Calculated properties

crystal	system	functional	remark	result
Hg-substituted GaAs (F-43m, 1.56% Hg occupancy on the Ga site, 3.4×10²⁰ cm⁻³)	neutral dopants on a regular lattice, r2SCAN cell of the dopant-free crystal, SOC off	r²SCAN	not checked against measurements	L-valley energy relative to the conduction band minimum in the undoped host 0.410 eV; doping-induced change in the conduction valley offset E_L − E_c 0.004 eV
Se-doped GaP (F-43m, 6.25% of P sites substituted, 1.5×10²¹ cm⁻³)	neutral dopants on a regular lattice, r2SCAN cell of the dopant-free crystal, SOC off	r²SCAN	not checked against measurements	L-valley energy relative to the conduction band minimum in the undoped host 0.186 eV; doping-induced change in the conduction valley offset E_L − E_c 0.023 eV; Γ-valley energy relative to the conduction band minimum in the undoped host 0.485 eV; change in Γ-valley energy upon doping, measured from the conduction band edge -0.048 eV
Se-doped SiGe (F-43m, 6.25% of Ge sites substituted, 1.5×10²¹ cm⁻³)	ordered alloy supercell, periodic charge-neutral doping, pristine r2SCAN lattice constants, SOC not included	r²SCAN	not checked against measurements; its carriers are neither clearly free nor bound	L-valley energy relative to the conduction band minimum in the undoped host 0.421 eV